Computed values

At the r2SCAN+rVV10 level, Ag5LaTe4 (Immm) (remark: has imaginary modes) shows a most imaginary phonon frequency of -23 cm-1.
According to r2SCAN, HfMgF6 (Fm-3m) (remark: has imaginary modes) has a most imaginary phonon frequency of -21 cm-1 and a highest phonon frequency of 677 cm-1.